{"formula": "BaLaTi2N4", "sg": "P4mm", "xc": "r2SCAN meta-GGA", "incompressibility [GPa]": 142}
{"formula": "Ge12KLi2NaP12", "sg": "#6", "xc": "r²SCAN+rVV10", "incompressibility [GPa]": 31}